{"compound": "Al2NP", "space_group": "P3m1", "system": "biaxially strained by -1% in the (11-20) plane", "method": "PBE", "perpendicular strain ε_⊥ along the (11-20) normal [%]": 0.712}
{"compound": "SrGeMoO6", "space_group": "P312", "system": "biaxially strained by -0.75% in the (11-20) plane", "method": "PBE", "perpendicular strain ε_⊥ along the (11-20) normal [%]": 0.653}
{"compound": "CuRhCs4C4", "space_group": "P-3m1", "system": "biaxially strained by +3% in the (11-20) plane", "method": "PBEsol", "perpendicular strain ε_⊥ along the (11-20) normal [%]": -2.140}
{"compound": "Nb2HfCN2", "space_group": "P3m1", "system": "biaxially strained by +1% in the (11-20) plane", "method": "r2SCAN", "perpendicular strain ε_⊥ along the (11-20) normal [%]": -0.773}
{"compound": "SnHfZn2O6", "space_group": "R3", "system": "biaxially strained by -0.8% in the (11-20) plane", "method": "PBEsol", "perpendicular strain ε_⊥ along the (11-20) normal [%]": 0.705}
{"compound": "Zn2CaP2", "space_group": "P-3m1", "system": "biaxially strained by -0.75% in the (11-20) plane", "method": "PBEsol", "perpendicular strain ε_⊥ along the (11-20) normal [%]": 0.371}
{"compound": "MoW2HfN4", "space_group": "P-3m1", "system": "biaxially strained by +2.4% in the (11-20) plane", "method": "r2SCAN", "perpendicular strain ε_⊥ along the (11-20) normal [%]": -1.628}
{"compound": "Ni5Te8", "space_group": "P-3m1", "system": "biaxially strained by -0.8% in the (11-20) plane", "method": "PBE", "perpendicular strain ε_⊥ along the (11-20) normal [%]": 0.575}
{"compound": "molybdenum diboride", "space_group": "P63/mmc", "system": "biaxially strained by +4.5% in the (11-20) plane", "method": "PBEsol", "perpendicular strain ε_⊥ along the (11-20) normal [%]": -2.140}
{"compound": "InScY2N4", "space_group": "R3m", "system": "biaxially strained by -0.5% in the (11-20) plane", "method": "PBE", "perpendicular strain ε_⊥ along the (11-20) normal [%]": 0.290}
{"compound": "Al2AsSb", "space_group": "R3m", "system": "biaxially strained by -1% in the (11-20) plane", "method": "PBE", "perpendicular strain ε_⊥ along the (11-20) normal [%]": 0.631}
{"compound": "LaCrGe3", "space_group": "P63/mmc", "system": "+1.5% biaxial strain in the (11-20) plane", "method": "PBE", "perpendicular strain ε_⊥ along the (11-20) normal [%]": -0.745}
{"compound": "TaScS2", "space_group": "P-3m1", "system": "biaxially strained by +4.5% in the (11-20) plane", "method": "PBE", "perpendicular strain ε_⊥ along the (11-20) normal [%]": -3.146}
{"compound": "Y2Ru3Ni", "space_group": "R-3m", "system": "+3% biaxial strain in the (11-20) plane", "method": "PBEsol", "perpendicular strain ε_⊥ along the (11-20) normal [%]": -3.111}
{"compound": "Mo3TiN4", "space_group": "P-6m2", "system": "biaxially strained by +1% in the (11-20) plane", "method": "r2SCAN", "perpendicular strain ε_⊥ along the (11-20) normal [%]": -0.597}
{"compound": "ReMoW2S8", "space_group": "P3m1", "system": "biaxially strained by +1.6% in the (11-20) plane", "method": "PBE+D3(BJ)", "perpendicular strain ε_⊥ along the (11-20) normal [%]": -0.313}
{"compound": "GaInO3", "space_group": "R3c", "system": "biaxially strained by +3% in the (11-20) plane", "method": "PBE", "perpendicular strain ε_⊥ along the (11-20) normal [%]": -2.320}
{"compound": "Li3Al2", "space_group": "R-3m", "system": "+2.4% biaxial strain in the (11-20) plane", "method": "r2SCAN", "perpendicular strain ε_⊥ along the (11-20) normal [%]": -0.256}
{"compound": "AlB3N4", "space_group": "P3m1", "system": "biaxially strained by -1% in the (11-20) plane", "method": "PBE", "perpendicular strain ε_⊥ along the (11-20) normal [%]": 0.380}
{"compound": "AlGaPAs", "space_group": "R3m", "system": "biaxially strained by +0.5% in the (11-20) plane", "method": "PBEsol", "perpendicular strain ε_⊥ along the (11-20) normal [%]": -0.298}
{"compound": "Al2Ga2InP5", "space_group": "R3m", "system": "biaxially strained by +1.5% in the (11-20) plane", "method": "PBEsol", "perpendicular strain ε_⊥ along the (11-20) normal [%]": -0.882}
{"compound": "MoWN2", "space_group": "P-3m1", "system": "biaxially strained by +1% in the (11-20) plane", "method": "PBEsol", "perpendicular strain ε_⊥ along the (11-20) normal [%]": -0.736}
{"compound": "ScCuCs2Cl6", "space_group": "P-3m1", "system": "biaxially strained by -0.5% in the (11-20) plane", "method": "PBEsol", "perpendicular strain ε_⊥ along the (11-20) normal [%]": 0.359}
{"compound": "hexagonal cadmium telluride", "system": "biaxially strained by +1% in the (11-20) plane", "method": "PBEsol", "perpendicular strain ε_⊥ along the (11-20) normal [%]": -0.980}